DFT results

At the r2SCAN meta-GGA level, Ga₄AgIrSc₂ (#38) shows an imaginary part of the interband dielectric function at 3 eV of 14 and an imaginary part of the interband dielectric function at 5 eV of 8.8.

According to r2SCAN+rVV10, TiTeO₃F₂ (#11) has a hull distance of 0.0 meV/atom, an E_coh per atom of 5.08 eV atom⁻¹, a volumetric mass density of 4.53 g/cm^3 and a formation energy per atom including spin-orbit coupling of -2.540 eV atom⁻¹.

At the r2SCAN+rVV10 level, Li2ScNpTe4 (P2/m) shows a principal component of the electric field gradient at the scandium site of -0.54 ×10²¹ V/m², an asymmetry parameter η of the Sc EFG tensor of 0.24, a size of the Sc NMR quadrupolar coupling CQ of 2.87 MHz and a Sc NQR frequency ν_NQR (highest line) of 0.612 MHz.

At the r2SCAN meta-GGA level, Sc₆SiAs₂Se₃ (#12) shows a bulk modulus of 86 GPa.